rhombohedral Co2AlRh3Se2S6 in R-3m
functional: r2SCAN+rVV10
ρ: 5.43 g/cc
ΔE vs. competing phases: 8 meV per atom
cohesive energy of the solid: 4.62 eV per atom